Computed values

Sr4V2O9 (space group P-3c1, no. 165) by HSE -> computed band gap 3.51 eV
C8H12ClCu (space group P-1, no. 2) by HSE -> computed band gap 5.24 eV
MgTi3V5O16 (space group P1, no. 1) by HSE -> computed band gap 1.42 eV
Y2Cu2O2TeSe (space group P4mm, no. 99) by HSE -> computed band gap 2.04 eV